First-principles data

[r2SCAN] (001)-oriented intermetallic HfIr surface (P2₁/m): work function = 4.14 eV
[RPBE] (103)-oriented intermetallic FeCo₂ surface (P4/mmm): work function = 4.64 eV
[r2SCAN] Ir₃Ge₄ (iridium germanide) (C2/m), (310) facet: work function = 4.73 eV
[r2SCAN] TaWB (tantalum tungsten boride) (Cmcm), (150) facet: work function = 4.78 eV
[r2SCAN] Ca₃Al₂Ge₃ (calcium aluminum germanide) (Pnma), (100) facet: work function = 3.09 eV
[r2SCAN+rVV10] (202̄1)-oriented NiAs-type NbS surface: work function = 3.98 eV
[r2SCAN] CeRhGe₃ (cerium rhodium germanide) (I4mm), (100) facet: work function = 3.93 eV
[r2SCAN+rVV10] (331)-oriented D03 TaW₃ surface: work function = 4.50 eV
[r2SCAN+rVV10] (112̄0)-oriented intermetallic Ta₅W₂ surface (R3̄m): work function = 4.97 eV
[r2SCAN+rVV10] NbSe (P63/mmc), (10-12) surface: work function = 3.80 eV
[r2SCAN] (111)-oriented intermetallic IrGa₂ surface (Fm3̄m): work function = 4.45 eV
[PBEsol] Ta₄MoC₄ (tantalum molybdenum carbide) (I4/m), (310) facet: work function = 3.82 eV
[r2SCAN+rVV10] (023)-oriented Y₄SiC₂ surface (Cmcm): work function = 3.33 eV
[r2SCAN+rVV10] (0001)-oriented intermetallic Zr₃Ti₂Ga₃ surface (P6₃/mcm): work function = 3.61 eV
[r2SCAN] TiCu2P (I41/amd), (110) surface: work function = 4.43 eV
[PBEsol] LiHg3 (P63/mmc), (10-10) surface: work function = 3.92 eV
[r2SCAN+rVV10] Ti4CoN2 (C2/m), (102) surface: work function = 3.58 eV
[r2SCAN] (201)-oriented intermetallic Ac₂Ir surface (Pnma): work function = 2.57 eV
[r2SCAN] Zr3Co4Ge4 (Immm), (114) surface: work function = 4.26 eV
[r2SCAN] HfTiSi (hafnium titanium silicide) (I4/mmm), (001) facet: work function = 3.37 eV
[r2SCAN] La6Au2N (P21/c), (011) surface: work function = 3.00 eV
[r2SCAN] (001)-oriented intermetallic Ga₅Pb surface (Cmmm): work function = 4.12 eV
[r2SCAN] Sc2WC2 (C2/c), (11-1) surface: work function = 3.65 eV
[r2SCAN+rVV10] Co₂Ga₂Ge (cobalt gallium germanide) (P3̄m1), (0001) facet, ISPIN = 1: work function = 4.77 eV